Simulation summary

When Si-Si bond oxidation by H2O2 with F⁻ ions in aqueous solution, SiF3-SiH3 cluster model of silicon (3 further explicit waters, etchant at 1 mol/L, its parts already together, multistep oxidation) is calculated with ωB97M-V/C-PCM//B3LYP-D4 (remark: this method missed its lab check; in ωB97M-V/SMD it lies below a neighboring minimum, so is no barrier from that side), the free energy of the second transition state (Si-O bond formation with 2 hydrogen transfers) with respect to the isolated reactants at 25 °C is 22.7 kJ/mol.
When the recoil ejection of SiCl from the surface of Cl-terminated Si(100)-(2×1) (one Cl per dimer atom) (kick 50° from the outward normal at a random open azimuth to the group SiCl as a whole, which has 3 Si-Si bonds to the surface and whose Si lies 1.94 Å below the highest atom, 1.18 nm² cell at 0 K, one trajectory after a recoil of 8.587 eV, the departing fragment being the kicked atoms with any ligands that hung on them, less any that have broken away) is calculated with r2SCAN molecular dynamics (remark: may be off, as the trajectory didn't conserve energy well), the normal kinetic energy of the departing fragment at 17.38 fs is 2.55 eV, the normal kinetic energy of the departing fragment at 38.41 fs is 0.98 eV, the normal kinetic energy of the departing fragment at 80.35 fs is 0.27 eV, the normal kinetic energy of the departing fragment at 148.12 fs is 0.07 eV, the normal kinetic energy of the departing fragment at 271.34 fs is 0.23 eV and the normal kinetic energy of the departing fragment at 501.87 fs is 0.10 eV.
When the reaction Ru(PhEt)(chd)* → Ru(PhEt)* + chd* on Ru(10-11) (PhEt: ethylbenzene, chd: 1,3-cyclohexadiene) is calculated with r2SCAN+rVV10//rev-vdW-DF2 (remark: the same calculation in rev-vdW-DF2 missed its lab check; an adsorbed state has a lower form, perhaps behind a barrier; only an estimate, as no saddle converged), the barrier height from the adsorbed reactant to the transition state is 2.22 eV.
We ran RPBE//r2SCAN+rVV10 on the reaction Ti(tfac)2* + Htfac(g) → Ti(tfac)3* + H* (on O) (tfac = trifluoroacetylacetonate) at a top Ti atom (originally bonded to 5 O) on bare anatase TiO2(101) (1.55 nm² cell) (remark: not checked against measurements; a state may be metastable; crowded by its periodic images) and found that its reaction energy of the ligand's uptake is 0.38 eV.
When Cr solute at the bcc Mo Σ5 (001) twist grain boundary (substituting for Mo 0.4 Å from the boundary plane, one solute atom per 0.99 nm²) is calculated with r2SCAN (remark: this method missed its lab check), the segregation energy ΔE_seg from a bulk Mo substitutional site (negative if bound) is -0.43 eV.
We ran BEEF-vdW on rev-vdW-DF2 geometries on an ordered monolayer of the phosphonic acid C2H7O3P (R-PO(OH)2 → RPO3H* + ½ H2, R = ethyl) on (111) face of bare rhodium (3.22 molecules per nm², 1 per cell) (remark: not checked against measurements) and found that its ΔE_rxn per molecule (vs uncoated surface + gas, negative if favourable) is -1.10 eV and its bare-surface work function Φ0 is 5.37 eV.
We ran HSE06 on an N vacancy near the interface of SiO2 on the polar faces of GaN (1.3 Å into the GaN from interface 1, the Ga face, (0001), of GaN against SiO2, at a site bonded to 4 Ga, Fermi level at the VBM of GaN, against N2 molecules) (remark: one site in one model; the defect moves or rebonds away from this site; includes a wider rearrangement of the stack; a lower state of another sort isn't counted; not converged with the cell's size; not checked against measurements) and found that its E_f (q = +3) is -3.39 eV.
When a tantalum–scandium defect pair (Ta_{Zr}–Sc_{Zr}) in monoclinic ZrO2 (space group P2_1/c) (charge -1, spin 1/2, about C1 symmetry) is calculated with PBEsol on HSE06 geometries, the summed spin population Σρ(O) is 0.28 electrons, the summed spin population Σρ(Sc) is 0.00 electrons, the summed spin population Σρ(Ta) is 0.47 electrons and the summed spin population Σρ(Zr) is 0.25 electrons.